Calculated properties

Calculations on a Zn atom (neighbours O at 1.92, 2.00 and 2.08 Å; H at 1.67 Å; nearest metal Ga at 2.95 Å; 1.67 Å from the defect) at interstitial H (charge -1; as H on metal; nearest metals Zn at 1.7 Å, In at 2.1 Å, Zn at 2.9 Å, In at 2.9 Å and Ga at 3.3 Å) in low-density non-crystalline InGaZnO4 (mass density 4.75 g/cm³) with DFT-r2SCAN (remark: such values missed their lab check; a learned potential made the glass; usually not the lowest form at this charge) yield a zinc-67 quadrupolar coupling C_Q of 13.0 MHz and an asymmetry ηQ of the quadrupole coupling tensor of 0.80. Calculations on the gas-phase dissociation ZnFBr⁻ → ZnBr⁻ + F with ωB97M-V//ωB97X-D3(BJ) (remark: not checked against measurements) yield a dissociation energy at 0 K of 3.96 eV. With DD-RSH-CAM, we obtain for Sb on La's site in hexagonal La2O3 in P-3m1 (remark: r2SCAN misplaces the host's 4f levels; the host's gap may be too wide) a (+2/0) level relative to the valence band maximum of 3.28 eV and a (+2/0) level's depth below the conduction band minimum of 3.00 eV. With RPBE + defect scattering theory, we obtain for oxygen displaced off-center from the silicon lattice site in TiSi2 in Cmcm, No. 63 (Si (4c), 1NN: Si, 2.38 Å) (remark: not checked against measurements) an average residual resistivity per at.% over crystal directions, dilute limit of 41.3 μΩ cm per at.%. With ωB97M-V/C-PCM//B3LYP-D4, we obtain for the formation of Si(SiH3)3(OP(O)(OH)2) and HF from SiF(SiH3)3 and H3PO4 in water (1 molar in pure water, molecules treated as undissociated, explicit solvent omitted) (remark: checked against only a few measurements) a free-energy change ΔG from reactants to products at 25 °C of 30.9 kJ mol⁻¹. With RPBE, we obtain for Cl substituting for Ni at the (111) twin boundary in MnP-type NiSi (0.88 solute atoms per nm²) (remark: not checked against measurements) an E_seg at the most stable site vs. the same site type in bulk NiSi (negative if bound) of -1.61 eV. Calculations on the initial uptake of trichloro(cyclopentadienyl)hafnium after the inhibitor bis(dimethylamino)dimethylsilane (100 Pa; a full layer wherever it stays) on Cu(111) (clean) vs. a-SiO2 (4.1 OH nm⁻²) (precursor pressure of 10 Pa) with transition-state theory on rev-vdW-DF2//r2SCAN+rVV10 (no better than guessing on published processes) (remark: this method missed its lab check on sticking probabilities; first steps on ideal surfaces, not a film's selectivity; one patch of a glass that a learned potential made; the limits are for a further step that takes 1 s or no time; the slab has a lower form; this approach missed its lab check on selectivity; uptake on SiO2 may be too high) yield a lower limit of log10 of the uptake-rate ratio Cu(111)/SiO2 at 150 °C of 2.6, a lower limit of log10 of the uptake-rate ratio Cu(111)/SiO2 at 250 °C of 0.0, an upper bound of log_10(r_Cu(111)/r_SiO2), r = uptake rate, at 150 °C of 12.2 and an upper bound of log_10(r_Cu(111)/r_SiO2), r = uptake rate, at 250 °C of 10.6. With rev-vdW-DF2, we obtain for dichloro(tetramethylethylenediamine)cobalt adsorbed on bare Cu(111) (coverage 1.14 per nm², intact) (remark: the same calculation in r2SCAN+rVV10 missed its lab check; partly dissociated, with a bond stretched by over 18%; at best metastable, as a reacted form is lower in r2SCAN+rVV10) an Ead (negative values indicate attraction to the surface) of -1.68 eV. Calculations on an O_i center in YAl3N4 in Cm, No. 8 (ordered phase of the alloy) with DFT-HSE06 (remark: a lower state may be missing; the host's gap may be too narrow; this method missed its lab check) yield a (0/−2) level relative to the valence band maximum of 2.26 eV and a (0/−2) level's depth below the conduction band minimum of 1.48 eV. With rev-vdW-DF2, we obtain for the band of the rock of NH2 bonded to Al and N (mixed with the twist of NH2 bonded to Al and N; one mode per cell) at the reacting site after the step N2H4(g) → N2H3* + H* (at two bonded surface atoms (bare Al and bare N)) on clean AlN(10-10) (1.2 nm² supercell) (remark: the product may have lower forms) a harmonic frequency of 735 cm-1. With HSE06-D3(BJ)//r2SCAN+rVV10 with a CCSD(T) cluster correction, we obtain for the etch step (*N)2(*NH)GeF + HF(g) → (*N)2GeF2···*NH2 (HF adding across the Ge-N back bond (to *NH); Ge in place of the reacting Si atom) on β-Si3N4(0001) with NH2 and NH coverages of 6.0 and 6.0 nm⁻² (1.50 nm² supercell) (remark: not checked against measurements) an E_ads = E(surface + reactant) − E(surface) − E(reactant) of -0.71 eV and a reaction energy from separated reactants to product of 0.12 eV. With ωB97M-V//ωB97X-D3(BJ), we obtain for the gas-phase dissociation MgCp(SMe)⁺ → Mg(SMe) + Cp⁺ (remark: not checked against measurements) a dissociation energy at 0 K of 3.85 eV. Calculations on a Ru_i center in monoclinic HfO2 (net spin moment: 2 μB for charge +2, 1 μB for charge +1) with DFT-r2SCAN (remark: the spin is unsure; such barriers missed their lab check, and real ones can be far lower) yield a classical activation energy for electron capture at charge +2, from the CC diagram of 1.07 eV and a Marcus barrier height for electron trapping at the defect with charge +2 of 0.98 eV. With rev-vdW-DF2, we obtain for CH3C(C)C(CH3)CO on Ru(10-15) a total net Bader charge summed over the adsorbate atoms of -1.18 e, a Δφ on adsorption at 1.35 nm² per adsorbate of -0.45 eV and a highest unscaled harmonic adsorbate frequency ω_max of 3032 cm-1. With ωB97M-V//ωB97X-D3(BJ), we obtain for gaseous CI2 (name: diiodomethylene) a multiplicity of the electronic ground state of 1. With r2SCAN+rVV10, we obtain for polar orthorhombic (Pca21) HfO2 with Ce on 6.25% of the cation sites (clamped to the polar phase's (111) plane at -1% biaxial strain, in its own lowest orientation, one quasi-random Hf30Ce2O64 cell) (remark: not checked against measurements) a minimum pseudocubic lattice parameter of 5.032 Å, an intermediate pseudo-cubic cell parameter of 5.061 Å and a longest edge of the pseudocubic cell of 5.224 Å. Calculations on the reaction B2H6 → B2H5* + H* (opening one of the surface's Si-Si bonds) on hydrogen-terminated silicon (110) surface with one H atom on each topmost Si (1.25 nm² slab cell, gas phase at 10 Pa) with transition-state theory on optB88-vdW//r2SCAN+rVV10 (remark: r2SCAN+rVV10 missed its lab check on sticking probabilities; with estimated vibrations) yield a decadic logarithm of the rate coefficient in s⁻¹ for reaction out of the adsorbed state at 250 °C of -13.5. Calculations on an interfacial Si dangling bond (O₂Si back-bonds) at the Si(111)/SiO2 interface (1.4 Å into the amorphous SiO2 from interface 1, total charge 0, reaction: Si• + NH3 → Si-NH2 + H) with LC-ωPBE (remark: one path at one site in one model; the released atom ends up bonded, not free; an end point may not be fully relaxed; more than one step, with one saddle converged; not checked against measurements) yield an Ea (forward) of 0.21 eV. With HSE06 on r2SCAN+rVV10 geometries, we obtain for (La_Hf, V_O) defect pair at the 180° domain wall parallel to (100) in the polar orthorhombic Pca2₁ phase of HfO2 (defect complex of charge +1 at (0, 0, 0) and (0.25, -0.25, -0.25) in the paraelectric parent cell, 3-coordinated O site, one per 51 Å² of wall, tetragonal pattern unreversed, polar layers unshifted, oxygen staying within its cation tetrahedron as the wall advances) (remark: not checked against measurements; depends on the cell's width) an energy barrier for moving the defect-free domain wall over the same wall area of 0.337 eV. With PBE0-D3(BJ)//ωB97X-D3(BJ), we obtain for electron-impact dissociative attachment of SnCl2(CO) gas forming SnCl(CO) and Cl⁻ (remark: not checked against measurements) a thermodynamic threshold (T = 0 K) of 0.24 eV. With transition-state theory on r2SCAN+rVV10, we obtain for the reaction Ru(dmbd)(CO)2* + H2 → Ru(dmbd)(CO)(H2)* + CO on Ru(dmbd)(CO)2* on a-TiO2 (4.1 OH per nm²), formed via Ru(dmbd)(CO)3 → Ru(dmbd)(CO)2* + CO (1.46 nm² slab cell, gas phase at 10 Pa) (remark: not checked against measurements; one patch of a glass that a learned potential made; the ligand could probably leave far faster unaided; with estimated vibrations) a log10(r_net / s⁻¹) per site at 150 °C, competing reactions neglected of -14.3, a log10(r_net / s⁻¹) per site at 250 °C, competing reactions neglected of -10.5, a log10(r_net / s⁻¹) per site at 350 °C, competing reactions neglected of -7.9 and a log10(r_net / s⁻¹) per site at 450 °C, competing reactions neglected of -6.0. With DFT-HSE06, we obtain for a C_Si-V_Si pair in 4H-SiC (4H polytype, charge -1, spin 3/2, on the hexagonal site of Si and the quasi-cubic site of Si, about Cs symmetry, nucleus: C with 4 C at 1.57 to 1.69 Å, part of the defect, 1.57 Å from the atom with the most spin) a smallest-magnitude principal value of the ¹³C hyperfine tensor of -9.21 MHz, a middle principal component of the carbon-13 HFC tensor (ordered by magnitude) of -10.2 MHz, a largest-magnitude principal component of the carbon-13 HFC tensor of -10.3 MHz and a part of the ¹³C hyperfine constant a_iso due to core-electron spin polarization of 1.28 MHz. Calculations on S at the metal/ceramic-type coincidence boundary joining Ir(111) to the Si-terminated (111) face of 3C-SiC (A = 0.77 nm² per solute, coincidence lattice of 4:3 surface meshes, azimuthal rotation 30°, SiC strained by 1.9% and 1.9%) with RPBE (remark: the same calculation in r2SCAN missed its lab check; an idealized interface, with no sites tried inside the SiC; the conductor would break within itself first) yield a Rice-Wang change in work of separation per solute atom, solute on the Ir fracture surface (negative if embrittling) of -3.60 eV. Calculations on AlCl3 adsorbed on zinc-blende ZnS(110), with one H2S for each top Zn, a third of them split into SH and H (molecular adsorbate, areal density 0.82 nm⁻²) with rev-vdW-DF2//r2SCAN+rVV10 (remark: not checked against measurements; counts from the monomer, though the vapour can be largely dimers) yield an Ead (negative values indicate attraction to the surface) of -1.47 eV.